{"compound": "PdSe6WZr", "system": "neutral antisite W on the Se sublattice (W_{Se}) (site 6 of 6) in a sheet, relative to the pure elements, supercell of 27 atoms", "method": "DFT-LDA", "remark": "doubtful: it includes the strain energy of another functional's geometry", "E_f [eV]": 4.44}
{"compound": "CGa3N3Si", "space_group": "Pm", "system": "neutral antisite N on the Ga sublattice (N_{Ga}) (site 1 of 3), relative to the pure elements, supercell of 32 atoms", "method": "PET-OMat-S+D3(BJ) (machine-learned potential)", "E_f [eV]": 6.04}
{"compound": "Ca2Pt3Rh", "space_group": "R-3m", "system": "neutral interstitial O atom (O_{i}), relative to the pure elements, supercell of 24 atoms", "method": "r2SCAN+D3(BJ)-ATM", "E_f [eV]": -0.77}
{"compound": "Ge4Pd3RhY2", "space_group": "P-4m2", "system": "neutral Pd vacancy (V_{Pd}) (4-fold site), relative to the pure elements, supercell of 40 atoms", "method": "DFT (PBEsol)", "E_f [eV]": 2.01}
{"compound": "Rh5In7", "space_group": "I4mm", "system": "neutral In vacancy (site 2 of 3), 36-atom cell, Rh-rich", "method": "PET-OMAD-S (machine-learned potential)", "E_f [eV]": 1.83}
{"compound": "AgBi2FO3", "space_group": "P2_1/m", "system": "neutral Bi vacancy (V_{Bi}) (next to 5 O), relative to the pure elements, supercell of 28 atoms", "method": "SevenNet-0 (machine-learned potential)", "E_f [eV]": 4.94}
{"compound": "SnGe5Te6", "space_group": "Pm", "system": "neutral Te vacancy (site 3 of 4), 24-atom cell, from the pure elements", "method": "HSE06 hybrid DFT", "remark": "doubtful: it includes the strain energy of another functional's geometry", "E_f [eV]": 1.98}
{"compound": "Ga5Al3P2As6", "space_group": "Pm", "system": "neutral P vacancy (next to 2 Al and 2 Ga), 32-atom cell, from the pure elements", "method": "PET-OMat-S+D3(BJ) (machine-learned potential)", "E_f [eV]": 3.41}
{"compound": "NbNiSi", "space_group": "Imma", "system": "neutral Nb vacancy, 36-atom cell, from the pure elements", "method": "r2SCAN meta-GGA", "E_f [eV]": 3.04}
{"compound": "AlCd3InO6", "space_group": "R3m", "system": "neutral Cd vacancy (V_{Cd}) (site 1 of 3), relative to the pure elements, supercell of 33 atoms", "method": "AM05", "remark": "doubtful: it includes the strain energy of another functional's geometry", "E_f [eV]": 5.01}
{"compound": "Mn3Ru3V2", "space_group": "R3m", "system": "neutral Mn vacancy (Vac_{Mn}) (next to 1 Mn, 7 Ru and 6 V), relative to the pure elements, supercell of 32 atoms", "method": "r2SCAN+rVV10", "remark": "doubtful", "E_f [eV]": 1.93}
{"compound": "CrN5Ti2Zr2", "space_group": "R3m", "system": "neutral N vacancy (V_{N}) (next to 6 Ti), relative to the pure elements, supercell of 40 atoms", "method": "DFT (PBEsol)", "E_f [eV]": 2.78}
{"compound": "La3Mg4Sc", "space_group": "P4/mmm", "system": "neutral Mg vacancy (V_{Mg}) (9-fold site), relative to the pure elements, supercell of 32 atoms", "method": "r2SCAN meta-GGA", "E_f [eV]": 1.55}
{"compound": "Sc3Rh7P4", "space_group": "C2/m", "system": "neutral Sc vacancy (14-fold site), 28-atom cell, from the pure elements", "method": "r2SCAN+D3(BJ)-ATM", "remark": "doubtful: it includes the strain energy of another functional's geometry", "E_f [eV]": 3.95}
{"compound": "La2MgY", "space_group": "I-4m2", "system": "neutral La vacancy (V_{La}) (site 1 of 2), relative to the pure elements, supercell of 36 atoms", "method": "HSE06 hybrid DFT", "remark": "doubtful: it includes the strain energy of another functional's geometry", "E_f [eV]": 1.32}
{"compound": "Ge2Zr3", "space_group": "P4/mbm", "system": "neutral Ge vacancy (V_{Ge}), 30-atom supercell, Zr-rich conditions", "method": "DFT-LDA", "remark": "doubtful: it includes the strain energy of another functional's geometry", "E_f [eV]": 1.63}